Computed values

Calculations on amorphous Ru₅₀Zr₅₀ with one added Ag atom (seeded in the largest open-volume sites and relaxed, site-averaged) with RPBE on r2SCAN geometries (remark: the same calculation in r2SCAN missed its lab check; a learned potential made the glass; single hops understate the barrier to diffusion) yield an energy barrier of the most facile single hop of 1.03 eV.